Simulation summary

With optB86b-vdW on r2SCAN geometries, we obtain for diffusion of interstitial Rh in nickel disilicide (No. 225) (remark: not checked against measurements) an activation energy for migration in three dimensions of 2.56 eV and a solution energy at the highest saddle point, relative to bulk Rh of 2.76 eV.
Calculations on diffusion of interstitial Pt in cubic calcium fluoride (path: the lowest for long-range travel, charge 0) with r2SCAN (remark: not checked against measurements) yield an activation energy for migration of 0.79 eV.
Calculations on diffusion of interstitial Sb in Ti2CN (No. 141) (ordered alloy) with optB86b-vdW on r2SCAN geometries (remark: not checked against measurements) yield an Em in the (001) plane of 4.21 eV, an upper bound on the 3D migration barrier of 4.21 eV, a solution energy at the highest saddle point, relative to bulk Sb of 15.87 eV, an energy of the true interstitial relative to the lowest-energy configuration, in which it occupies a host site of 3.11 eV and a migration barrier for purely interstitial diffusion, without occupying a host lattice site of 1.12 eV.
With r2SCAN, we obtain for Re migration by the interstitial mechanism in WC (P-6m2) (remark: not checked against measurements) an Em in the (001) plane of 1.88 eV, an upper bound on the 3D migration barrier of 3.89 eV and a solution energy at the highest saddle point, relative to bulk Re of 13.50 eV.
With HSE06, we obtain for diffusion of interstitial Cl in bixbyite scandia (path: the lowest for long-range travel, charge +1) (remark: not checked against measurements) an activation energy for migration of 2.18 eV.
With r2SCAN, we obtain for Cr diffusing by the vacancy mechanism in pentatitanium trisilicide (No. 193) (substitutional on the Ti site, paired with V_Ti) (remark: not checked against measurements; activation energies built on it missed their lab check) a migration barrier Em (∥ [001]) of 3.10 eV, an upper bound on the 3D migration barrier of 3.66 eV and a highest saddle-point energy for solute jumps, relative to the most stable solute–vacancy pair of 3.10 eV.
With r2SCAN, we obtain for diffusion of interstitial Nb in TiTaN2 (No. 141) (ordered alloy) (remark: not checked against measurements) an activation energy for migration in three dimensions of 2.15 eV, a solution energy at the highest saddle point, relative to bulk Nb of 10.10 eV, an energy of the true interstitial relative to the lowest-energy configuration, in which it occupies a host site of 0.66 eV and a migration barrier for purely interstitial diffusion, without occupying a host lattice site of 1.49 eV.
With RPBE on r2SCAN geometries, we obtain for Rh diffusing by the vacancy mechanism in zirconium disilicide (No. 63) (on Si's site, paired with a Si vacancy, axes c < a < b) (remark: not checked against measurements; activation energies built on it missed their lab check) an Em in the (010) plane of 1.31 eV, an upper bound on the 3D migration barrier of 1.80 eV and a highest saddle-point energy for solute jumps, relative to the most stable solute–vacancy pair of 1.33 eV.
With RPBE, we obtain for diffusion of the pair of substitutional W and a vacancy on Si sites along the (211) twin boundary in C11b MoSi2 (remark: not checked against measurements) a [1-20] migration barrier of 2.77 eV, a [21-5] migration barrier of 3.31 eV and a minimum migration barrier over directions, relative to the bulk value of 1.74 eV.
With r2SCAN, we obtain for diffusion of interstitial In in titanium nitride (No. 225) (remark: not checked against measurements) an activation energy for migration in three dimensions of 1.55 eV, a solution energy at the highest saddle point, relative to bulk In of 16.12 eV, an energy of the true interstitial relative to the lowest-energy configuration, in which it occupies a host site of 1.11 eV and a migration barrier for purely interstitial diffusion, without occupying a host lattice site of 0.44 eV.
With PBEsol on r2SCAN geometries, we obtain for Y diffusing by the vacancy mechanism in trimolybdenum silicide (No. 223) (substitutional on the Mo site, paired with V_Mo) (remark: not checked against measurements; activation energies built on it missed their lab check) a migration barrier Em (∥ [010]) of 4.43 eV, an upper bound on the 3D migration barrier of 4.48 eV and a highest saddle-point energy for solute jumps, relative to the most stable solute–vacancy pair of 4.43 eV.
With r2SCAN, we obtain for Li migration by the vacancy mechanism in wurtzite BeO (P63mc) (path: the lowest for long-range travel within one plane, on Be's site, paired with a vacancy of Be, charge -3) (remark: the pair may not be bound; not checked against measurements) an activation energy for migration of 1.70 eV.
With optB86b-vdW on r2SCAN geometries, we obtain for diffusion of interstitial Rh in hafnium carbide (No. 225) (remark: not checked against measurements) an activation energy for migration in three dimensions of 1.56 eV, a solution energy at the highest saddle point, relative to bulk Rh of 8.89 eV, an energy of the true interstitial relative to the lowest-energy configuration, in which it occupies a host site of 1.08 eV and a migration barrier for purely interstitial diffusion, without occupying a host lattice site of 0.48 eV.
With r2SCAN, we obtain for Ni migration by the vacancy mechanism in VN (P-6m2) (on N's site, paired with a vacancy of N) (remark: not checked against measurements; a lower path may be missing; activation energies built on it missed their lab check) an Em in the (001) plane of 3.42 eV and a highest saddle-point energy for solute jumps, relative to the most stable solute–vacancy pair of 3.42 eV.
With r2SCAN, we obtain for diffusion of interstitial Al in alpha-quartz germania (path: the lowest for long-range travel along one line, charge +3) (remark: not checked against measurements) an activation energy for migration of 0.44 eV.
With r2SCAN, we obtain for diffusion of interstitial Ta in titanium silicon carbide (No. 194) (remark: not checked against measurements) an Em in the (001) plane of 0.57 eV, a solution energy at the highest saddle point, relative to bulk Ta of 3.01 eV, an energy of the true interstitial relative to the lowest-energy configuration, in which it occupies a host site of 0.39 eV and a migration barrier for purely interstitial diffusion, without occupying a host lattice site of 0.84 eV.